First-principles data

Calculations on the band of the antisymmetric C-H stretch of CH3 bonded to N (mixed with the C-H stretch of CH3 bonded to Si; the lower in wavenumber of 2 such; 2 modes per cell) at the reacting site after the step SiMe3(NMe2) → SiMe3* + NMe2* on β-Ga₂O₃(010) with no adsorbed species (1.4 nm² cell) with PBEsol (remark: such values missed their lab check in r2SCAN+rVV10; the product may have lower forms) yield an intensity-weighted mean harmonic frequency of 2994 1/cm.

With rev-vdW-DF2, we obtain for the band of the Al-O stretch of OH bonded to Al (mixed with the Al-O stretch of O bonded to Al, Ga and Zn; the higher in wavenumber of 2 such; one mode per cell) at the reacting site after the step O-AlMe(OiPr)* + H2O → O-Al(OH)(OiPr)* + CH4 (earlier: AlMe2(OiPr) monomer binds at O-H and loses Me as CH4) on a-InGaZnO₄ terminated by OH at an areal density of 6.9 nm⁻² (1.2 nm² cell) (remark: such values missed their lab check in r2SCAN+rVV10; one small patch, and a learned potential made the glass; the product may have lower forms) an ω_harm of 874 1/cm.

Calculations on the band of the C-H stretch of CH bonded to two C and Pt (the lower in wavenumber of 2 such; one mode per cell) at the reacting site after the step Pt(MeCp)Me3 → Pt(MeCp)Me2* + Me* on (2×2)-O/Ru(0001), 0.25 ML in hcp hollow sites (1.0 nm² cell) with rev-vdW-DF2 (remark: such values missed their lab check in r2SCAN+rVV10; the product may have lower forms) yield an ω_harm of 2931 1/cm.

With r2SCAN, we obtain for a defect pair of an interstitial oxygen atom and an antimony atom occupying a silicon lattice site in zinc blende Si₀.₅Ge₀.₅ [#216] (an ordered alloy, charge -1, Cs symmetry, local vibrational mode: the 8th highest of 8, in a phonon gap) (remark: its lab check passed, but had no case like this) a harmonic vibrational wavenumber of 267 1/cm and an ω_harm (¹⁶O→¹⁸O at defect O) of 259 1/cm.

With RPBE at r2SCAN's lattice, we obtain for a defect pair of a tin atom occupying a gallium lattice site and a silicon atom occupying an arsenic lattice site in ZB gallium arsenide (charge 0, C3v symmetry, local vibrational mode: the highest of 2, 2-fold degenerate) a harmonic wavenumber for a supercell of 64 lattice sites with single-k-point sampling of 402 1/cm.

With rev-vdW-DF2, we obtain for the band of the symmetric Si-C stretch of CH3 bonded to Si (one mode per cell) at the reacting site after the step SiMe3(NMe2) → SiMe3* + NMe2* on pristine Cu(100) (1.0 nm² cell) (remark: such values missed their lab check in r2SCAN+rVV10; the product may have lower forms) an ω_harm of 585 1/cm.

Calculations on the band of the Si-O stretch of OH bonded to Hf and Si (one mode per cell) at the reacting site before the step O-HfBr3* + NH3 → O-HfBr2(NH2)* + HBr (earlier: HfBr4 binds at O-H and loses Br as HBr) on hydroxylated α-cristobalite SiO₂(101) (single silanols, 4.9 OH/nm²) (1.6 nm² cell) with PBEsol (remark: such values missed their lab check in r2SCAN+rVV10; less sure, as it couples to atoms that were held) yield an ω_harm of 804 1/cm.

Calculations on a defect pair of a nitrogen atom occupying a sulfur lattice site and a chlorine atom occupying a sulfur lattice site in 2H-molybdenum disulfide (2H polytype, at the measured lattice, charge 0, C3v symmetry, local vibrational mode: the 3rd highest of 3, mostly of atoms other than the defect's N, in a phonon gap) with r2SCAN (remark: its lab check passed, but had no case like this) yield a harmonic vibrational wavenumber of 258 1/cm and a harmonic vibrational frequency with the defect's ¹⁴N replaced by ¹⁵N of 258 1/cm.

Calculations on a defect pair of a silicon atom occupying a hafnium lattice site and a carbon atom occupying an oxygen lattice site in ordered Hf₀.₅Zr₀.₅O₂ [#7] (polar orthorhombic phase, Hf and Zr in alternate (001) planes, charge -2, at a 4-fold site of O, C1 symmetry, local vibrational mode: the highest of 3) with RPBE at r2SCAN's lattice (remark: its lab check passed, but had no case like this; the structure may be metastable in r2SCAN) yield a harmonic vibrational wavenumber of 891 1/cm.

With PBEsol, we obtain for the band of the antisymmetric N-H stretch of hydrogen-bonded NH2 bonded to Al and Hf (one mode per cell) at the reacting site after the step N-H* + N-Hf(NH2)3* → (N)2Hf(NH2)2* + NH3 (earlier: HfCl4 binds at N-H and loses Cl as HCl, then NH3 replaces the grafted group's Cl with NH2, releasing HCl (three times)) on (NH₂ + H)/AlN(101̄0) at full coverage (one NH₂ atop each surface Al, one H atop each surface N) (0.9 nm² cell) (remark: the product may have lower forms) an ω_harm of 3256 1/cm.

With r2SCAN+rVV10, we obtain for the band of the bend of OH bonded to two Hf (the lower in wavenumber of 2 such; 2 modes per cell) at the reacting site before the step O-H* + MoF6 → O-MoF5* + HF on hydroxylated monoclinic HfO2(-111), with 2.3 terminal OH and 2.3 bridging OH per nm² (1.3 nm² cell) (remark: such values missed their lab check in r2SCAN+rVV10; other bonds also changed, which the equation doesn't show) an intensity-weighted mean harmonic frequency of 938 1/cm and a ν̃_harm with H replaced by ²H of 682 1/cm.

Calculations on the band of the rock of CH3 bonded to N (the 2nd highest in wavenumber of 3 such; one mode per cell) at the reacting site after the step SiMe3(NMe2) → SiMe3* + NMe2* on pristine MgO(100) (1.4 nm² cell) with HSE06-D3(BJ) (remark: such values missed their lab check in r2SCAN+rVV10; the product may have lower forms) yield an ω_harm of 1141 1/cm.